* Cu<sub>2</sub>BaS<sub>2</sub> in I4<sub>1</sub>/amd: r²SCAN density 4.37 g/cm³, energy above competing phases 49 meV/atom, cohesive energy 4.23 eV/atom
* ZrNiGa in P-62m: r²SCAN density 7.82 g/cm³, energy above competing phases -45 meV/atom, cohesive energy 5.09 eV/atom, states at Fermi level 0.29 per eV per atom